DFT results

DFT-r2SCAN predicts that GaSb:Ge (F-43m, N_Ge = 2.7×10²⁰ cm⁻³, 1.56% of Sb sites) (ordered neutral dopants, r2SCAN+rVV10 lattice parameters of the pristine host, spin-orbit coupling neglected) (remark: not checked against measurements) has a calculated intrinsic band gap of the host material of 0.506 eV.

TASK on r2SCAN geometries gives AlSb (F-43m) with O on 3.12% of the Sb sites (5.4×10²⁰ cm⁻³) (periodic array of neutral dopants, at the undoped r2SCAN+rVV10 lattice, site symmetry 3m, no spin-orbit coupling) (remark: not checked against measurements) a calculated intrinsic band gap of the host material of 2.083 eV.

TASK on r2SCAN geometries gives InGaZnO4 (R3m) with As on 11.1% of the In sites (1.4×10²¹ cm⁻³) (crystal with Ga and Zn in separate layers, periodic array of neutral dopants, at the undoped r2SCAN lattice, site symmetry m, no spin-orbit coupling) (remark: not checked against measurements) a calculated intrinsic band gap of the host material of 2.672 eV.

LAK on r2SCAN geometries gives heavily magnesium-doped silicon (Fd-3m, 3.12% of sites substituted, 1.5×10²¹ cm⁻³) (periodic neutral impurities, r2SCAN lattice of the undoped host, spin-orbit coupling neglected) (remark: not checked against measurements) a calculated intrinsic band gap of the host material of 1.137 eV.

HSE06 on r2SCAN geometries predicts that Zn2SnO4 (P4122) with 6.25% Ta substitution for Zn (1.5×10²¹ cm⁻³) (ordered neutral dopants, site CN = 6 (O neighbors), undoped-host lattice (r2SCAN), site sym. 1, w/o SOC) (remark: not checked against measurements) has a calculated intrinsic band gap of the host material of 3.226 eV and a calculated HOMO–LUMO gap of the doped supercell over the sampled k-points of 0.234 eV.

HSE06 on r2SCAN geometries gives 3C-SiC (F-43m) with Tl on 3.12% of the Si sites (1.5×10²¹ cm⁻³) (periodic array of neutral dopants, at the undoped r2SCAN lattice, no spin-orbit coupling) (remark: not checked against measurements) a calculated intrinsic band gap of the host material of 2.223 eV.

LAK on r2SCAN geometries predicts that Pb-doped InAs (F-43m, 6.25% of In sites substituted, 1.1×10²¹ cm⁻³) (ordered neutral dopants, r2SCAN+rVV10 lattice parameters of the pristine host, spin-orbit coupling neglected) (remark: not checked against measurements) has a calculated intrinsic band gap of the host material of 0.589 eV.

HSE06 on r2SCAN geometries predicts that Cd-doped 4H-SiC (P6₃mc, 3.0×10²¹ cm⁻³, 6.25% of C sites substituted) (periodically repeated neutral dopants, h site coordinated by 4 Si, r2SCAN lattice constants of the pristine host, site symmetry 3m, no SOC) (remark: not checked against measurements) has a calculated intrinsic band gap of the host material of 3.137 eV.

DFT-r2SCAN predicts that AlP (F-43m) with C on 6.25% of the Al sites (1.5×10²¹ cm⁻³) (periodic array of neutral dopants, at the undoped r2SCAN lattice, no spin-orbit coupling) (remark: not checked against measurements) has a calculated intrinsic band gap of the host material of 1.933 eV.

HSE06 on r2SCAN geometries gives Mo-doped cubic SrTiO3 (Pm-3m) with 12.5% of the Ti sites substituted (2.1×10²¹ cm⁻³) (periodic neutral impurities, r2SCAN lattice of the undoped host, spin-orbit coupling neglected) (remark: not checked against measurements) a calculated intrinsic band gap of the host material of 3.307 eV.

HSE06 on r2SCAN geometries gives cubic SrTiO3 (Pm-3m) with Sb on 12.5% of the Ti sites (2.1×10²¹ cm⁻³) (periodic array of neutral dopants, at the undoped r2SCAN lattice, no spin-orbit coupling) (remark: not checked against measurements) a calculated intrinsic band gap of the host material of 3.307 eV.

r2SCAN on r2SCAN+rVV10 geometries gives 2H-MoS2:Cl (P63/mmc, [Cl] = 3.7×10²⁰ cm⁻³, 1% of S sites) (bulk layered material, dopants in the neutral charge state, periodically repeated, pristine-host r2SCAN+rVV10 cell, Cs (m) point symmetry at the dopant site, without SOC) (remark: not checked against measurements) a calculated intrinsic band gap of the host material of 1.030 eV.